CdO (I4/mcm) | HSE06 hybrid DFT | lattice parameter along the a axis: 7.628 Å | lattice constant c: 4.719 Å | density: 6.213 g/cm³ | average nearest-neighbor distance ⟨d$_{NN}$⟩: 2.186 Å | shortest interatomic contact: 2.186 Å; vs experimental value: CdO (rock-salt, Fm-3m): density 8.15 g/cm³
Sc$_3$Se(001) slab (Cmcm), 4.2 Å film | DFT-LDA (remark: doubtful: it includes the strain energy of another functional's geometry) | γ$_{surf}$: 1.72 J/m²
Hf$_2$Sn$_2$S$_5$Se$_3$ (P3m1), Al incorporated on the Sn sublattice (AlSn) (next to 3 S and 3 Se), 1 in 6 | vdW-DF-C09 (remark: doubtful) | total magnetization of the cell: 0.133 μB | highest spin magnetic moment among all atomic sites: 0.036 μB
Ag2SnAsSe4 (P1), neutral Se vacancy (next to 3 Ag, 1 As and 2 Sn), 32-atom cell, from the pure elements | PET-MAD-S 1.6 (machine-learned potential) | formation energy E$_f$: 0.71 eV
Pb$_3$SnS$_2$Se$_2$ (Pmm2), neutral S vacancy (VS) (site 1 of 2), 32-atom cell | optB88-vdW | calculated occupied-unoccupied gap: 0.000 eV
Si$_8$Ge$_5$Sn$_3$ (P3m1), neutral Ge vacancy (VGe) (site 5 of 5), 64-atom cell | r2SCAN meta-GGA | average nearest-neighbor outward relaxation at the defect site: -0.239 Å | maximum host-atom displacement: 0.305 Å
La2PtN2 (I4/mmm) | GGA-PBEsol | mean atomic volume: 17.3 A^3/atom
Ca4SnP (P4/mmm), (101) surface, 4.1 Å film | r2SCAN+SOC (remark: doubtful: it includes the strain energy of another functional's geometry) | γ$_{surf}$: 0.54 J/m²
Co$_4$NiCu$_2$(11-20) slab (R-3m), 6.2 Å film | r2SCAN meta-GGA (remark: doubtful: it includes the strain energy of another functional's geometry) | γ$_{surf}$: 2.34 J/m²
AuCu (Pm-3m) | WC | near-Fermi-level density of states (DOS, window half-width ≈ 0.2 eV): 0.306 states/eV per atom | avg. Fermi velocity v$_F$: 10.77 10⁵ m/s
HfZrTi$_6$Ge$_4$ (Amm2) | HSE06 hybrid DFT | mean atomic volume: 17.0 A^3/atom
YCuSi (P-6m2), neutral Cu-on-Y antisite (CuY), 36-atom cell, from the pure elements | r2SCAN meta-GGA | formation energy E$_f$: 4.24 eV